Formula  Symmetry  Method  Net moment [μB per atom]
SnHPO3  C2/m  DFT (r2SCAN)  0.00